Simulation summary

Crystal	Space group	Theory	Result
C14H8CuN6O2	P-1	HSE06 hybrid DFT	sizes of the largest moments within atomic spheres (Cu) 0.65 μB
F5 Fr2 Ti1	Pmmm, orthorhombic	HSE06 hybrid DFT	sizes of the largest moments within atomic spheres (Ti) 0.71 μB
As2 Cu1 Mn2 O8	P-1, triclinic	HSE06 hybrid DFT	sizes of the largest moments within atomic spheres (Mn) 4.16 μB; sizes of the largest moments within atomic spheres (Cu) 0.74 μB
Cl6 Hg1 Tl2 V1	I4/m, tetragonal	HSE06 hybrid DFT	sizes of the largest moments within atomic spheres (V) 2.48 μB